DFT results

Compound  Space group  Theory  Result
Sc$_6$GaSn$_2$  P-62m, hexagonal  r2SCAN  intensity reflection coefficient at 450 nm 44 %; intensity reflection coefficient at 550 nm 48 %; intensity reflection coefficient at 633 nm 55 %; intensity reflection coefficient at 650 nm 54 %
Cs$_3$Ca$_2$InCl$_9$  P-3m1, trigonal  r²SCAN+rVV10 shifted to the HSE06 gap  refractive index extrapolated to infinite wavelength 1.77; high-frequency dielectric constant 3.12; refractive index at 589 nm 1.77; birefringence Δn at long wavelengths 0.040; Δn(589 nm) 0.023; energy at which direct absorption first reaches 1 per micrometre 1.21 eV
AgSbS$_3$  R-3, rhombohedral  r²SCAN+rVV10  ab-plane hole mass 0.58 m_0; hole effective mass along [001] 6.6 m_0
Sr4Pd2Al3  C2/m  r2SCAN  elastic stiffness constant C$_{44}$ 20.5 GPa; elastic stiffness constant C$_{55}$ 18.7 GPa; elastic stiffness constant C$_{66}$ 25.4 GPa; elastic stiffness constant C$_{15}$ -2.5 GPa; elastic stiffness constant C$_{25}$ -4.1 GPa; elastic stiffness constant C$_{35}$ 7.0 GPa